## FeZrF6 (Fm-3m), on the lattice of MnZrF6
MS2 results
DOS within ~0.2 eV of EF: 0.841 states/eV per atom
degree of spin polarisation around EF: -100 %
maximum spin magnetic moment on a single atom: 3.643 μB

## Nb2MnB2 (P4/mbm, #127), ISPIN = 1
TPSS results
DOS within ~0.2 eV of EF: 0.588 states/eV per atom

## Hf2Zr2NbN5 (I4/mmm, #139), at 10 GPa
DFT (PBE) results
DOS within ~0.2 eV of EF: 0.299 states/eV per atom

## SnHfSe4 (Cmmm, #65)
DFT (PBEsol) results
DOS within ~0.2 eV of EF: 0.217 states/eV per atom